Calculated properties

crystal  system  functional  remark  adsorption energy of the intact molecule, negative when bound [eV]
bare (0001) face of ruthenium  triethylaluminium adsorbed, 1.01 nm² supercell  rev-vdW-DF2//r2SCAN+rVV10  this method missed its lab check on desorption  -2.44
amorphous Al2O3 surface bearing 7.2 OH groups per nm²  H2 adsorbed on a full inhibitor layer of aniline (bound by aniline + OH* → C6H6N* + H2O; 4.5 per nm²), 1.11 nm² supercell  rev-vdW-DF2//r2SCAN+rVV10  r2SCAN+rVV10 missed its lab check on layers' densities and losses; one patch of a glass that a learned potential made; the slab has a lower form  -0.05
bare (111) face of copper  tricarbonyl(trimethylenemethane)ruthenium adsorbed on a full inhibitor layer of hexafluoroacetylacetone (enol) (bound by Hhfac → C5HO2F6* + ½ H2; 2.7 per nm²), 1.48 nm² supercell  rev-vdW-DF2//r2SCAN+rVV10  not checked against measurements  -0.31
Cu2O(100) with a bridging OH density of 5.6 nm⁻², as a model of the native oxide on Cu  bis(ethylcyclopentadienyl)ruthenium adsorbed on a full inhibitor layer of bis(dimethylamino)dimethylsilane (bound by SiMe2(NMe2)2 + H* → SiC4H12N* + C2H7N; 1.4 per nm²), less one molecule per cell,, 1.43 nm² supercell  r2SCAN+rVV10  not checked against measurements  -1.28
amorphous SiO2 surface bearing 4.1 OH groups per nm²  Mo(CO)6 adsorbed on a full inhibitor layer of trimethoxy(propyl)silane (bound by Si(nPr)(OMe)3 + H* → SiC5H13O2* + CH4O; 2.8 per nm²), 1.45 nm² supercell  rev-vdW-DF2//r2SCAN+rVV10  not checked against measurements; one patch of a glass that a learned potential made; the slab has a lower form  -0.45
bare TiN(100)  tricarbonyl(2,3-dimethylbutadiene)ruthenium adsorbed on a full inhibitor layer of aniline (bound by aniline → C6H6N* + ½ H2; 4.5 per nm²), 1.78 nm² cell  optB88-vdW//r2SCAN+rVV10  not checked against measurements; its electronic state is in doubt  -0.58
bare Mo(110)  Mo(CO)6 adsorbed on a full inhibitor layer of 1-octanethiol (bound by OctSH → C8H17S* + ½ H2; 5.9 per nm²), less one molecule per cell,, 1.54 nm² cell  rev-vdW-DF2//r2SCAN+rVV10  not checked against measurements; the reference layer relaxed to a lower form  -0.25
amorphous Si3N4 film surface with NH2 and NH site densities of 4.3 and 4.3 nm⁻², respectively  pyridine adsorbed, 1.16 nm² supercell  r2SCAN+rVV10  not checked against measurements; one patch of a glass that a learned potential made; the slab has a lower form  -0.68
wurtzite CoO(0001) with 5.7 bridging OH per nm² (a model of cobalt's native oxide)  MoCl5 adsorbed on a full inhibitor layer of acetic acid (bound by AcOH + OH* → C2H3O2* + H2O; 5.7 per nm²), 1.40 nm² cell  optB88-vdW//r2SCAN+rVV10  not checked against measurements; its electronic state is in doubt; the adsorbed precursor is ionized, so this holds only at about one per cell; this method nearly closes the oxide's gap  -1.11
bare (110) face of tungsten  bis(ethylcyclopentadienyl)ruthenium adsorbed on a full inhibitor layer of butanal (bound by butanal → C4H7O* + ½ H2; 4.0 per nm²), 1.48 nm² supercell  rev-vdW-DF2//r2SCAN+rVV10  not checked against measurements  -0.57
bare C54-TiSi2(001)  tetrakis(tert-butoxo)hafnium adsorbed, 1.57 nm² cell  r2SCAN+rVV10  not checked against measurements; the slab has a lower form  -3.54
amorphous HfO2 with 6.7 OH per nm²  tetrakis(tert-butoxo)hafnium adsorbed, 2.39 nm² cell  rev-vdW-DF2//r2SCAN+rVV10  not checked against measurements; one patch of a glass that a learned potential made  -1.85
bare (0001) face of cobalt  H2O adsorbed on a full inhibitor layer of aniline (bound by aniline → C6H6N* + ½ H2; 2.0 per nm²), 1.47 nm² supercell  rev-vdW-DF2//r2SCAN+rVV10  r2SCAN+rVV10 missed its lab check on layers' densities and losses; includes a rearrangement of the surface  -0.48
amorphous WO3 with 4.1 OH per nm² (a model of tungsten's native oxide)  bis(acetylacetonato)dioxomolybdenum adsorbed, 1.46 nm² cell  r2SCAN+rVV10  not checked against measurements; one patch of a glass that a learned potential made  -1.51
amorphous Ta2O5 surface bearing 4.7 OH groups per nm²  tetrakis(dimethylamido)hafnium adsorbed on a full inhibitor layer of butylphosphonic acid (bound by BuPO3H2 + OH* → PC4H10O3* + H2O; 4.7 per nm²), 1.27 nm² supercell  optB88-vdW//r2SCAN+rVV10  not checked against measurements; one patch of a glass that a learned potential made; the slab has a lower form  -0.98
AlN(0001) with 0.75 ML NH2 + 0.25 ML NH3 on the surface Al atoms  pyridine adsorbed, 1.00 nm² supercell  rev-vdW-DF2//r2SCAN+rVV10  not checked against measurements; the polar slab has an unscreened field  -0.44